DFT results

- rhombohedral alumina (R3m), [112̄0] axis strained uniaxially by -0.75%: HSE06@PBE calculated smallest valence-to-conduction band gap at the same k-point 5.792 eV; vs experiment: unstrained Al2O3 (α, R-3c): band gap = 8.8 eV (300 K)